Calculated properties

| Crystal | Case | Theory | Remark | Average interatomic distance in the bonds that stretch [angstrom] | Longitudinal Cartesian force constant between the bonded atoms [eV/Å²] |
|---|---|---|---|---|---|
| alpha-cristobalite SiO2 (101) surface carrying 4.9 × 10¹⁴ single silanols/cm² | band of the Si-O stretch of OH bonded to Si (mixed with the bend of OH bonded to Si; motion of the slab's own bonds; the lower in wavenumber of 2 such; 2 modes per cell) at the reacting site after the step O-H* + MoOCl4 → O-MoOCl3* + HCl, 1.6 nm² per periodic cell | r2SCAN+rVV10 | the product may have lower forms | 1.632 | 25.7 |